First-principles data

Compound; Symmetry; System; Theory; Lowest principal plasma energy [eV]; 633 nm reflectivity [%]; Q_LSP (−ε′/ε″) at 633 nm; Perceptual lightness L*; CIELAB red–green component; Color coordinate b*
Ir2NiRh; P4/nmm, #129; wavelength: 633, thickness: 10; DFT-r2SCAN; 4.35; 76; 0.60; 90; -1; 1